r2SCAN+rVV10 predicts that a shorted capacitor of wurtzite Al0.67Sc0.33N (0001) on Ti-ended TiN(111) and under Ru(0001) (8 cation planes thick, ordered alloy with zigzag chains of the rarer cation, rock-salt TiN and hcp Ru strained to fit the film, abrupt single-domain model) (remark: not checked against measurements) has a lower principal strain of the bottom electrode to fit the film (positive if tensile) of -5.6 %, a higher principal strain of the bottom electrode to fit the film (positive if tensile) of -5.1 %, a lower principal strain of the top electrode to fit the film (positive if tensile) of 4.4 % and a higher principal strain of the top electrode to fit the film (positive if tensile) of 4.9 %.

r2SCAN+rVV10 gives a shorted capacitor of wurtzite Al0.67Sc0.33N (0001) on Pt(111) and under Al(111) (8 cation planes thick, ordered alloy with zigzag chains of the rarer cation, fcc Pt and fcc Al strained to fit the film, abrupt single-domain model) (remark: not checked against measurements) a lower principal strain of the bottom electrode to fit the film (positive if tensile) of 1.3 %, a higher principal strain of the bottom electrode to fit the film (positive if tensile) of 1.8 %, a lower principal strain of the top electrode to fit the film (positive if tensile) of 0.0 % and a higher principal strain of the top electrode to fit the film (positive if tensile) of 0.5 %.